1. IrPt3Ge4 in P21/m, slab: large: RPBE (remark: −0.30 eV on another face) E_ads(S) from RPBE -0.55 eV
2. (1 0 0) Rh5IrSe8 surface in P2/m, slab: large: RPBE E_ads(S) from RPBE -0.80 eV, DFT-RPBE ΔΔE_ads(H − S) 0.56 eV
3. (1 1 0) IrAu7Zn8Sn8 surface in P-42m: RPBE (remark: relaxed again to a volume 8% larger than its try's) E_ads(S) from RPBE -0.64 eV
4. (0 0 1) Rh7Au5Be10 surface in Amm2: RPBE E_ads(S) from RPBE -1.15 eV